{"formula": "Ti4Se5S3", "sg": "Pm", "xc": "rev-vdW-DF2", "remark": "doubtful: it includes the strain energy of another functional's geometry", "ΔH_f [eV atom⁻¹]": -1.3}
{"formula": "As₂Cr₃O₂Pb₂", "sg": "I-4m2, No. 119", "case": "(001) in-plane biaxial strain of -1%", "xc": "DFT-HSE06", "remark": "doubtful", "magnetic moment [μ_B/atom]": 0.4}